Calculated properties

DFT (LDA) gives NbO₈TiV₂ in No. 71 (remark: doubtful: it includes the strain energy of another functional's geometry) a formation enthalpy of -2.93 eV/atom.

rev-vdW-DF2 gives WMo3Se8 in Pmm2 a mean atomic volume of 20.5 A^3/atom.